Computed values

Calculations on an O atom (bonded to 1 Ga and 3 Zn; 3.04 Å from the defect) at an O vacancy holding two H (charge 0; as two H on metals; the missing O was bonded to 2 Ga and 1 Zn; nearest metals Zn at 1.7 Å, Ga at 2.3 Å, Ga at 2.3 Å, Zn at 3.4 Å and Ga at 3.4 Å) in non-crystalline Ga-Zn oxide of metal composition Ga:Zn = 1:2 with HSE06 on r2SCAN geometries (remark: such values missed their lab check; a learned potential made the glass) yield a quadrupole coupling C_Q of ¹⁷O of -3.18 MHz. With rev-vdW-DF2, we obtain for an ordered monolayer of the sulfonic acid C8H18O3S (R-SO3H → RSO3* + ½ H2, R = octyl) on bare NiAl(110) (3.46 molecules per nm², 2 per cell) (remark: not checked against measurements) a reaction energy per molecule (from the uncoated surface and the gas, negative if favourable) of -2.43 eV, a reaction energy per area (from the uncoated surface and the gas, negative if favourable) of -8.4 eV/nm² and a work function of the uncoated surface of 4.91 eV. With TASK on r2SCAN geometries, we obtain for Zn2SnO4 (P4122) with Ta on 12.5% of the Sn sites (1.5×10²¹ cm⁻³) (periodic array of neutral dopants, at the undoped r2SCAN lattice, no spin-orbit coupling) (remark: the same calculation in HSE06 missed its lab check) a theoretical change in the band gap (undoped host with as many electrons in jellium) of -0.055 eV, a rise of the absorption edge (undoped host with as many electrons in jellium) of 1.244 eV, an optical effective mass (undoped host with as many electrons in jellium) of 0.481 m_e and a unscreened plasma energy (undoped host with as many electrons in jellium) of 2.10 eV. Calculations on a vanadium-on-Ga substitution in rhombohedral GaInZnO4 in No. 160 (ordered model, q = +2, n_def = 1×10²⁰ cm⁻³, T = 300 K, BTE-RTA without phonon-carrier scattering) with r2SCAN + T-matrix and Boltzmann transport (remark: this method missed its lab check on dopants that give free carriers; the defect's scattering is probably a little low; the real, disordered material conducts heat much less well) yield a phonon mean free path (below which 50% of the heat is carried) of 190 nm. With DD-PBE0 on HSE06 geometries, we obtain for In on Si's site next to Te on Si's site in diamond cubic Si in Fd-3m (charge 0, spin 1/2, about C3v symmetry, nucleus: Si with 4 Si at 2.36 Å, 4.27 Å from the atom with the most spin, mean of 3 alike) (remark: the cell is far too small for this state) a net spin on the atom (in its Voronoi cell) of 0.003 electrons. With r2SCAN on HSE06 geometries, we obtain for a Cu-on-Sn substitution (CuSn) in rutile SnO2 in No. 136 (charge 0, spin 3/2, about C2v symmetry, nucleus: Sn with 6 O at 2.05 to 2.08 Å, 3.69 Å from the atom with the most spin, mean of 4 alike) (remark: the ground state is unsure; the isotropic part lacks core polarization) an isotropic ¹¹⁹Sn hyperfine coupling a of 17.5 MHz and an axial ¹¹⁹Sn hyperfine coupling b (A∥ = a + 2b) of -1.48 MHz. With ωB97X-D3(BJ), we obtain for the gas-phase oxidative addition Rh(C2H4)Cp + PH3 → RhH(C2H4)(PH2)Cp a reaction entropy at 298 K and 1 bar of -153.9 J/(mol K) and a zero-point contribution to the reaction enthalpy of 12.2 kJ/mol. Calculations on Si-terminated CoSi2(111) under thermal ALD of CoSi2 with Co(iPr-amd)2, Si2Cl6 and H2 pulses in that sequence (doses: 10 Pa for 2 s then 100 Pa for 10 s then 100 Pa for 10 s, with 5 s purges, iPr-amd: N,N'-diisopropylacetamidinate) with a mean-field microkinetic model on rev-vdW-DF2 (worse than guessing on published processes) (remark: this model missed its lab check; growth from the precursor alone may be false; the precursor already loosens a ligand as it lands; the model has no sink for the precursor's carbon, so any that stays limits growth; saturation is unsure, as dense layers rebuild the surface; self-limited growth, off the film's composition, with solid Si3N4 favoured; growth that counts as self-limited may still rise with the dose) yield a net Co growth per cycle (400 °C) of 25 atoms/nm².